DFT results

Within r2SCAN, In on Zn's site next to N on O's site in wurtzite ZnO (P63mc) (charge 0) is found to have a Zn Bader charge averaged over 3 atoms located 2.4 Å from the center of the defect of 1.21 e, an O Bader charge averaged over 3 atoms located 2.6 Å from the center of the defect of -1.27 e, an O Bader charge averaged over 4 atoms located 3.4 Å from the center of the defect of -1.27 e, an O Bader charge averaged over 3 atoms located 4.0 Å from the center of the defect of -1.27 e, a Bader charge of one Zn atom 4.1 Å from the defect center of 1.28 e and a Bader charge of one O atom 4.3 Å from the defect center of -1.28 e. Within r2SCAN, gallium on the indium site (Ga_In) in IGZO (P2/m) (row-ordered Ga/Zn, charge state 0, at the In site coordinated by 6 O (2.17–2.23 Å)) is found to have a Zn Bader charge averaged over 2 atoms located 3.5 Å from the center of the defect of 1.33 e and a Bader charge of one O atom 4.0 Å from the defect center of -1.30 e.